First-principles data

V_N carrying 2 extra H atoms near the Si3N4/Si(001) heterointerface, 0.3 Å from interface 1 on the amorphous Si3N4 side by r²SCAN (remark: one site in one model; the carrier is trapped on other atoms nearby; the defect moves or rebonds away from this site; not checked against measurements) => binding energy (positive if bound) relative to 2 separate atoms of interstitial H 4.3 Å into the amorphous Si3N4 (Fermi level at the VBM of Si) 2.90 eV
SiH(N(CH3)2)3(g) + SiH2Cl2(g) → SiHCl(N(CH3)2)2(g) + SiH2ClN(CH3)2(g) by PW6B95-D3(BJ)//ωB97X-D3(BJ) (remark: not checked against measurements; part of the path wasn't followed, so the barrier may be higher) => activation enthalpy at 298 K relative to the separated reactants on the singlet surface 33.4 kJ mol⁻¹
surface-fluorinated monoclinic HfO2(-111) (F areal density 18.3 nm⁻²), one impact of a neutral 50 eV Ar atom, incident along the normal, aimed at a point 0.1 Å from the middle of the widest gap between the top atoms, on a line that passes 1.73 Å from F 1.0 Å above the top and 1.85 Å from F 0.3 Å above the top, slab at 0 K, depths below the host's highest atom, negative above it by r²SCAN molecular dynamics (remark: the total energy wasn't well conserved; one trajectory, not a mean) => kinetic energy of the substrate at t = 530.7 fs 7.26 eV
InP, C incorporated on the P sublattice adjacent to C incorporated on the P sublattice (CP–CP), charge +2, Cs symmetry, local vibrational mode: the 4th highest of 5, in a phonon gap by r²SCAN (remark: its lab check passed, but had no case like this) => ¹²C→¹³C isotope shift of the harmonic frequency with both defect C atoms substituted -7.3 cm-1
amorphous Ga-Zn-O with Ga:Zn = 1:1, O atom (bonded to 1 Ga and 2 Zn; 3.48 Å from the defect) at an O vacancy (charge +2; the missing O was bonded to 2 Ga and 1 Zn; nearest metals Ga at 2.0 Å, Ga at 2.1 Å, Zn at 2.1 Å, Ga at 2.2 Å and Ga at 3.2 Å) by HSE06 on r²SCAN geometries (remark: such values missed their lab check; a learned potential made the glass; includes a lasting rearrangement of the glass) => nuclear quadrupole coupling constant C_Q of ¹⁷O 6.12 MHz
amorphous In-Zn-O with In:Zn = 2:1, O atom (bonded to 3 In and 1 Zn; 3.00 Å from the defect) at interstitial H (charge -1; as H on metal; nearest metals In at 1.8 Å, In at 1.8 Å, In at 3.2 Å, In at 3.5 Å and In at 3.6 Å) by LAK on r²SCAN geometries (remark: such values missed their lab check; a learned potential made the glass; usually not the lowest form at this charge; includes a lasting rearrangement of the glass) => nuclear quadrupole coupling constant C_Q of ¹⁷O 3.31 MHz
CuAu-I ordered In0.5Ga0.5As (P-4m2), Hg incorporated on the Ga sublattice (HgGa), net charge -1 e, In/Ga ordering on alternate (001) planes, unlike the near-random real alloy by r²SCAN (remark: such values missed their lab check; one k-point can split like atoms by about 0.3 eV) => average change in arsenic 3d binding energy from its perfect-crystal value for 4 atoms 2.6 Å from the defect center (initial-state approximation) -0.46 eV
tetragonal perovskite PbTiO3, Nb incorporated on the Pb sublattice (NbPb) by DD-RSH-CAM => zero-phonon line energy E_ZPL for capture of an electron by the defect with charge +3 1.99 eV, lattice relaxation energy for electron capture by the +3 charge state 0.86 eV, average vibrational quantum for electron capture by a centre of charge +3 75 meV, lower bound on the Huang–Rhys factor S for electron capture in charge state +3 11.4, classical energy barrier to non-radiative electron capture by the defect in charge state +3 0.37 eV, peak photon energy emitted if electron capture by the +3 charge state is radiative 1.13 eV
tetragonal ZrSiO4 (I4_1/amd), P incorporated on the Si sublattice adjacent to H in an interstitial position (P(Si)–H(i)), charge -1, spin 1/2, about C1 symmetry, nucleus: O with 1 Si at 1.61 Å and 2 Zr at 2.20 to 2.22 Å, 2.22 Å from the atom with the most spin by r²SCAN on HSE06 geometries (remark: this charge is never the stable one) => atomic spin population (Voronoi partitioning) 0.028 electrons
cubic RhAl (Pm-3m), vacancy-mediated migration of Co, Al-substitutional, in a pair with V_Al, rich limits at Δμ_i = 0 or zero vacancy formation energy, whichever is reached first, without other compounds by RPBE on r²SCAN geometries (remark: the same calculation in r2SCAN missed its lab check; diffusion in real samples may be far faster) => activation energy for diffusion including vacancy formation in the rhodium-rich limit 2.38 eV, activation energy for diffusion including vacancy formation in the aluminum-rich limit 3.96 eV
gaseous nPrOH, name: 1-propanol by G0W0@ωB97X-D3(BJ)//ωB97X-D3(BJ) => binding energy of occupied level 7, counted from the highest, with levels of like energy grouped 16.2 eV, binding energy of occupied level 8, counted from the highest, with levels of like energy grouped 17.9 eV, binding energy of occupied level 9, counted from the highest, with levels of like energy grouped 19.7 eV
rutile GeO2, Au incorporated on the Ge sublattice (AuGe), most stable geometry for each charge state by DD-r²SCAN (remark: not checked against measurements) => (0/1-) level relative to the valence band maximum 3.19 eV, rate of change with pressure of E_T − E_V for the (0/-1) level 14 meV/GPa, pressure dependence of the (0/-1) level depth below E_C, d(E_C − E_T)/dP 38 meV/GPa
Ge(111), with one H on each top Ge atom, etch step (*Ge)SiHCl2 + HCl(g) → *GeH + SiHCl3(g) (HCl breaking the last Si-Ge back bond), 1.25 nm² cell by HSE06-D3(BJ)//r²SCAN+rVV10 (remark: not checked against measurements) => reactant adsorption energy (negative if bound) -0.24 eV, E_rxn (non-interacting products minus non-interacting reactants) -0.20 eV, E(adsorbed products) − E(separated reactants) -0.60 eV, E_des of the gaseous product 0.40 eV
tetragonal Al3Hf (I4/mmm), free-standing (101) slab, 1.88 nm thick,, D022, 21 layers thick, both faces Al-terminated, termination plane 0.90 Å over the next Al layer, T = 300 K, conduction along [010] by PBEsol + non-self-consistent spin-orbit coupling on rescaled r²SCAN geometries (remark: not checked against measurements; partly reconstructed from the ideal cut) => ballistic conductance per unit width for a Fermi level shift of -0.2 eV 10.8 G₀/nm, ballistic conductance per unit width for a Fermi level shift of -0.1 eV 10.3 G₀/nm, ballistic conductance per unit width for a Fermi level shift of +0.1 eV 9.00 G₀/nm, ballistic conductance per unit width for a Fermi level shift of +0.2 eV 8.54 G₀/nm
gas-phase ligand-exchange reaction ReF6 + AlI3 → ReF5I + AlFI2 by PW6B95-D3(BJ)//ωB97X-D3(BJ) (remark: not checked against measurements; strong spin-orbit coupling is left out) => ΔH_rxn at 298 K -28.1 kJ mol⁻¹
α-cristobalite SiO2(101) with 4.9 single silanols per nm², C atom (in C4H13N2Zr; bonded to 3 H and N; C-N 1.44 Å) of the adsorbed product of the step O-Zr(NMe2)3* → O-ZrH(NMe2)2* + MeN=CH2 (earlier: Zr(NMe2)4 binds at O-H and loses NMe2 as HNMe2), coverage 0.61 per nm² by r²SCAN ΔSCF on r²SCAN+rVV10 geometries (remark: not checked against measurements; the product may have lower forms) => C 1s XPS binding-energy shift referenced to the 8-atom mean for C bonded to 3 H and N in gaseous Zr[N(CH3)2]4 0.55 eV, initial-state part of the C 1s shift (relative to C bonded to 3 H and N in gaseous Zr(NMe2)4, a mean over 8 such atoms) 1.07 eV, final-state contribution to the C 1s core-level binding-energy shift relative to C bonded to 3 H and N in gas-phase Zr(NMe2)4, averaged over 8 such atoms -0.52 eV
4H-SiC (P6_3mc), Si on the C site adjacent to vanadium incorporated on the Si sublattice, polytype 4H, total charge Q = +3, local symmetry Cs by HSE06 at r²SCAN's lattice => defect bond length d_Si-C (shortest) 1.765 angstrom
GaAs, Au incorporated on the Ga sublattice (AuGa), charge 0, spin 1, about C3v symmetry, nucleus: Ga with 4 As at 2.43 to 2.46 Å, 3.97 Å from the atom with the most spin, mean of 3 alike by DD-PBE0 on HSE06 geometries (remark: the ground state is unsure; sensitive to the k-mesh; rough, as it's sensitive to the k-mesh; the isotropic part lacks core polarization) => Fermi contact term for ⁶⁹Ga 11.0 MHz, axial hyperfine coupling constant b of ⁶⁹Ga (with A∥ = a + 2b) 2.30 MHz
the gas-phase silylation Ta(CH3O)5 + Si2H6 → Ta(CH3O)4(SiH3) + SiH3OCH3 by PBE0-D3(BJ)//ωB97X-D3(BJ) (remark: not checked against measurements) => activation enthalpy at 298 K relative to the separated reactants on the singlet surface 73.7 kJ mol⁻¹
AlN, Li incorporated on the Al sublattice adjacent to S incorporated on the N sublattice (LiAl–SN), most stable geometry for each charge state by DD-r²SCAN (remark: not checked against measurements) => lowest of the three principal elastic dipole components, charge +1, Fermi level pinned to the VBM (positive = lattice dilation) 16.7 eV, P_2 (principal elastic dipole components ordered P_1 ≤ P_2 ≤ P_3, positive = expansive), q = +1, E_F = E_VBM 16.8 eV, most positive principal value of the elastic dipole tensor for charge state +1, Fermi level pinned at the VBM (positive for an expansive defect) 21.3 eV
orthorhombic LuAlSi (Cmcm), (011)-oriented single crystal, current in the (011) plane at 90° to [100], completely diffuse boundary scattering at the surfaces by r²SCAN + a Boltzmann size-effect model (remark: not checked against measurements; its bulk resistivity comes from a calculation that missed its lab check) => resistivity at 295 K for a film thickness of 5 nm 50.5 uOhm cm, resistivity at 295 K for a film thickness of 10 nm 37.6 uOhm cm, resistivity at 295 K for a film thickness of 20 nm 30.4 uOhm cm
reaction Rh(EtCp)(cod)* → Rh(cyclo[CH2CH2CHCHCH2CHCHCH])(EtCp)* + H* on Rh(111) precovered with 5.7 NH per nm², 1.57 nm² cell, cod: 1,5-cyclooctadiene by harmonic transition-state theory on r²SCAN+rVV10//rev-vdW-DF2 (remark: the same calculation in rev-vdW-DF2 missed its lab check on clean surfaces' barriers; any barrier to entering the layer is left out; the slab's lower magnetic state isn't used; may be too fast, as any rise to the separated fragments isn't counted) => log10 of the reactive sticking probability at 300 °C, assuming no blocking by the layer -1.5
gaseous Cu(NEt2), name: (diethylamido)copper by binary-encounter-Bethe (BEB) theory on G0W0 levels//ωB97X-D3(BJ) (remark: not checked against measurements) => Maxwellian EII rate coefficient at kT_e = 2 eV 9.5e-16 m³/s, Maxwellian EII rate coefficient at kT_e = 3 eV 5.5e-15 m³/s, Maxwellian EII rate coefficient at kT_e = 5 eV 2.9e-14 m³/s, Maxwellian EII rate coefficient at kT_e = 10 eV 1.4e-13 m³/s
wurtzite GaN (P63mc), B on Ga's site next to interstitial Be, charge 0, C1 but nearly Cs symmetry, local vibrational mode: the 3rd highest of 13 by PBEsol at r²SCAN's lattice => harmonic vibrational frequency 917 cm-1
ordered Hf0.5Zr0.5O2 (Pc), Al incorporated on the Hf sublattice adjacent to H in an interstitial position (Al(Hf)–H(i)), polar orthorhombic phase, Hf and Zr in alternate (001) planes, charge +1, spin 1/2, about C1 symmetry, nucleus: Zr with 7 O at 2.04 to 2.29 Å, 2.28 Å from the atom with the most spin by HSE06 (remark: a lower, rearranged state exists; the isotropic part lacks core polarization) => ⁹¹Zr dipolar hyperfine term T (A∥ = a_iso + 2T) -0.22 MHz
gaseous SiMe(NH2), name: amido(methyl)silicon by G0W0@ωB97X-D3(BJ)//ωB97X-D3(BJ) (remark: not checked against measurements) => binding energy of occupied level 6, counted from the highest, with levels of like energy grouped 22.4 eV, binding energy of occupied level 7, counted from the highest, with levels of like energy grouped 27.0 eV
GaP (P63mc), cleavage on the (10-10) plane, wurtzite structure, cut between atomic planes 2.22 Å apart, with Ga and P outermost on both sides by r²SCAN => decohesion energy without relaxation at a separation of 1.05 Å beyond the equilibrium interplanar spacing 1.580 J/m^2, decohesion energy without relaxation at a separation of 1.4 Å beyond the equilibrium interplanar spacing 1.975 J/m^2, decohesion energy without relaxation at a separation of 1.9 Å beyond the equilibrium interplanar spacing 2.284 J/m^2, decohesion energy without relaxation at a separation of 2.6 Å beyond the equilibrium interplanar spacing 2.444 J/m^2, decohesion energy without relaxation at a separation of 3.6 Å beyond the equilibrium interplanar spacing 2.509 J/m^2, unrelaxed cleavage energy at full separation 2.535 J/m^2
free-standing 2H-MoSe2 monolayer with an Cu interstitial inside the layer by HSE06 (remark: the same atoms are lower as another defect; the spin is unsure; such sites, shapes and spins missed their lab check) => total spin moment, charge state +1 2 μB
diffusion of the pair of substitutional Mo and a vacancy on Al sites in bulk CsCl-type IrAl by RPBE (remark: not checked against measurements; not relaxed in its magnetic state) => migration energy 3.37 eV
Si vacancy decorated with 3 H atoms near the interface of Si2N2O on Si(001), in the silicon, 3.5 Å away from interface 1 by HISS (remark: one site in one model; one charge is only metastable; includes a wider rearrangement of the stack; an unsure charge correction; the same calculation in HSE06 missed its lab check) => (0/-1) charge transition level above the Si VBM 1.67 eV
amorphous form of Ga2O3, Ga atom (bonded to 5 O; to 6 O without the defect; 3.78 Å from the defect) at an O vacancy (charge 0; the missing O was bonded to 4 Ga; nearest metals Ga at 2.0 Å, Ga at 2.1 Å, Ga at 2.3 Å, Ga at 2.3 Å and Ga at 3.1 Å) by LAK on r²SCAN geometries (remark: such values missed their lab check; a learned potential made the glass) => ⁷¹Ga quadrupole coupling constant (C_Q) -8.6 MHz
the second transition state in the aqueous cleavage of the Al-N bond of AlF2(H2O)-NHAl(OH)2(H2O) (a cluster model of AlN) by H2O2 (keeping its O-O bond), 3 further explicit waters, etchant at 1 mol/L, a path on which the metal first binds the new group; at this point: Al-N breaks and H transfer by B3LYP-D4/C-PCM => Al–N(leaving group) distance 3.488 angstrom, abs(ν_imag) 52 cm-1